DFT results

## MnN (space group F-43m)
DFT-r2SCAN results
volume: 11.0 Å³ per atom

## Mn3Cu3SbAs2 (space group P-62m)
DFT-r2SCAN results
remark: the magnetic order is undecided
magnetic moment: 0.54 μ_B/atom

## NbSBr (space group R3m)
DD-r²SCANH with spin-orbit coupling results
computed band gap Eg: 1.07 eV

## ordered InSb0.25As0.75 (space group Pmm2)
DFT-r2SCAN results
computed band gap Eg: 0.00 eV

## TlAgOF2 (space group Pnma)
DFT-PBE results
density: 7.75 g/cm³
energy above the lowest-energy combination of other phases: 11 meV per atom
E_coh: 3.08 eV per atom
density of states at the Fermi level: 0.16 per eV per atom

## TiNb4SiB2 (space group I4/mcm)
DFT-r2SCAN results
volume: 13.9 Å³ per atom

## Sr2Cu3O4Cl2 (space group I4/mmm)
r²SCAN+rVV10 results
density: 4.50 g/cm³
E_coh: 4.57 eV per atom

## CsBaPaO4 (space group I4mm)
DFT-PBEsol results
magnetic moment: 0.00 μ_B/atom

## Tl3AlF6 (space group R-3m)
DFT-PBE results
density: 6.68 g/cm³
energy above the lowest-energy combination of other phases: 18 meV per atom
E_coh: 4.13 eV per atom

## HfNbB2 (space group P4/mmm)
DFT-r2SCAN results
computed band gap Eg: 0.00 eV

## Pa2SiSe (space group R-3m)
DFT-r2SCAN results
elastic shear modulus: 53 GPa
elastic modulus: 137 GPa

## Fe(OH)Cl (space group I-4)
DFT-r2SCAN results
computed minimum vertical gap between the valence and conduction bands: 0.88 eV

## Ru2TaIn (space group Fm-3m)
DFT-r2SCAN results
volume: 15.8 Å³ per atom

## Cu4Mn7O16 (space group C2221)
DFT-r2SCAN results
computed band gap Eg: 0.20 eV

## K2MgNbF6 (space group Fm-3m)
DFT-HSE06 results
computed minimum vertical gap between the valence and conduction bands: 2.47 eV

## Al3PSe3 (space group C2221)
DFT-r2SCAN results
r2SCAN electronic dielectric constant: 5.93

## ScNi2Ga (space group P63/mmc)
DFT-PBE results
density: 6.57 g/cm³
energy above the lowest-energy combination of other phases: 4 meV per atom
E_coh: 4.64 eV per atom
density of states at the Fermi level: 0.77 per eV per atom

## Mn3Fe2Se6 (space group P-3m1)
DFT-r2SCAN results
largest site-resolved magnetic moment: 4.33 μB
saturation magnetization: 0.00 T
spin polarization ratio at the Fermi energy (absolute value): 0.0 %
E(lowest non-FM order) − E(FM): -223.1 meV per magnetic atom

## ZrIBr (space group P21/m), gap: HSE06, wavelength: 589, thickness: 500
r²SCAN+rVV10 with independent particles and HSE06's gap, at long wavelengths results
index of refraction n(λ → ∞) at the independent-particle level: 3.29
Δn(ω→0) in the IPA: 1.746

## NdYO3 (space group Cmc21)
DFT-HSE06 results
remark: 4f levels left out
computed band gap Eg: 4.31 eV

## Tl4Cu2Fe4O9 (space group P-1)
DFT-HSE06 results
Heyd–Scuseria–Ernzerhof (HSE06) energy gap Eg: 2.91 eV

## Sr2CdZrO5 (space group Ima2)
DFT-r2SCAN results
density: 5.41 g/cm³
energy above the lowest-energy combination of other phases: 46 meV per atom
E_coh: 5.62 eV per atom

## Ti2TaB6 (space group P6/mmm)
DFT-PBE results
heat of formation: -0.96 eV per atom

## LiMn2Ti3O8 (space group C2/m)
DFT-r2SCAN results
density: 4.08 g/cm³
energy above the lowest-energy combination of other phases: 131 meV per atom
E_coh: 5.92 eV per atom

## K2P4S11 (space group P1)
DFT-HSE06 results
computed band gap Eg: 3.10 eV

## Sc4N2S3 (space group Pnna)
DD-r²SCANH results
computed band gap Eg: 3.20 eV

## LaF3 (space group P63/mmc)
DFT-r2SCAN results
heat of formation: -4.49 eV per atom
measured: LaF3 (P-3c1): formation enthalpy = -1700 kJ/mol

## Ba3Lu2O6 (space group R-3c)
DFT-r2SCAN results
volume: 17.3 Å³ per atom

## NaCo3CrS5 (space group R3m)
DFT-r2SCAN results
density: 3.81 g/cm³
energy above the lowest-energy combination of other phases: 29 meV per atom
E_coh: 4.14 eV per atom

## Mg(HSO4)2 (space group C2/c)
HSE06+D3 results
heat of formation: -1.63 eV per atom

## Li5Cu3S4 (space group Pm)
r²SCANh results
heat of formation: -1.04 eV per atom

## Y2CH2 (space group P-3m1)
DFT-PBE results
magnetic moment: 0.00 μ_B/atom